Simulation summary

| crystal | theory | E_strain + E_steric [eV per dimer] | ionisation energy I [eV] |
|---|---|---|---|
| Si dimer terminated by H on the left atom and NH2 on the right at a strain of +0.5% | DFT (PBE) | 0.06 | 4.06 |